First-principles data

Compound	Symmetry	Case	Method	Remark	⁵⁷Fe Fermi contact coupling [MHz]	Anisotropic ⁵⁷Fe hyperfine coupling constant b (A∥ = a + 2b) [MHz]
wurtzite gallium(III) nitride	P6₃mc, No. 186	Fe incorporated on the Ga sublattice neighboring Al incorporated on the Ga sublattice, charge 0, spin 5/2, about C1 symmetry, nucleus: Fe with 4 N at 1.96 to 1.97 Å, part of the defect and with the most spin	r²SCAN on HSE06 geometries	transition-metal guests' couplings missed their lab check; the orbital term is left out, and may be large	-10.9	0.05
beta-Ga2O3	C2/m	C on O's site next to Fe on Ga's site, charge +1, spin 2, on the Ga site with 6 O at a mean 2.00 Å and the O site with 3 Ga at a mean 1.87 Å, about Cs symmetry, nucleus: Fe with 5 O at 1.93 to 2.10 Å and 1 C at 2.09 Å, part of the defect and with the most spin	r²SCAN on HSE06 geometries	transition-metal guests' couplings missed their lab check; may be spin-contaminated; the orbital term is left out, and may be large	-20.4	-2.97